First-principles data

[LDA] rhombohedral BiMnF6 (space group R-3), lattice parameters set to BiRuF6 values: calculated band gap = 0.0 eV
[B3PW91] orthorhombic Na3BrI2 (space group Imm2): calculated band gap = 5.2 eV
[evGW@r2SCAN] orthorhombic Au2AlGaSe4 (space group I222): calculated band gap = 1.8 eV
[r2SCAN] trigonal Ba3NbFe2S9 (space group P-3m1), external pressure of 1 GPa: calculated band gap = 0.0 eV